DFT results

| Crystal | Space group | Theory | Remark | Enthalpy of mixing ΔH$_{mix}$ from the Fm$\bar{3}$m end members Cs$_{2}$SrMnBr$_{6}$ and Cs$_{2}$SrMnI$_{6}$ [meV per atom] |
|---|---|---|---|---|
| tetragonal Cs$_{2}$SrMnI$_{2}$Br$_{4}$ | #139 | HSE06 | doubtful: the cell and its end members may not have kept one structure | 4.860 |